DFT results

| compound | symmetry | case | method | result | experimental value |
|---|---|---|---|---|---|
| Dy6CdTiO12 | Cm | (021) surface | r2SCAN meta-GGA | surface energy per unit area 1.21 J/m2 | - |
| Cu4O8Sr3 | Ibam | - | r2SCAN+U | E_form -1.75 eV atom⁻¹ | - |
| lutetium lithium fluoride (LiLuF4) | Pnma | - | HSE06 hybrid DFT | calculated smallest direct gap 9.79 eV | LiLuF4 (scheelite, I41/a): band gap = 10.4 eV (single crystal) |
| Al14F48MgNiTl2 | R3m | - | r2SCAN meta-GGA | calculated band gap Eg 3.73 eV | - |